Calculated properties

amorphous SiO2 surface bearing 4.1 OH groups per nm², bis(tert-butylimido)bis(dimethylamido)molybdenum adsorbed on a full inhibitor layer of bis(dimethylamino)dimethylsilane (bound by SiMe2(NMe2)2 + H* → SiC4H12N* + C2H7N; 2.1 per nm²), 1.45 nm² supercell, gas pressure 10 Pa by transition-state theory on optB88-vdW//r2SCAN+rVV10 (remark: not checked against measurements; one patch of a glass that a learned potential made; the slab has a lower form; with estimated vibrations) -> base-10 logarithm of the equilibrium fractional coverage of the intact adsorbate at 250 °C, without reactions -5.7
clean Ru(0001) surface, TiCl4 adsorbed on a full inhibitor layer of aniline (bound by aniline → C6H6N* + ½ H2; 1.9 per nm²), 1.57 nm² supercell, gas pressure 10 Pa by transition-state theory on r2SCAN+rVV10 (remark: not checked against measurements; with estimated vibrations) -> base-10 logarithm of the equilibrium fractional coverage of the intact adsorbate at 250 °C, without reactions 0.0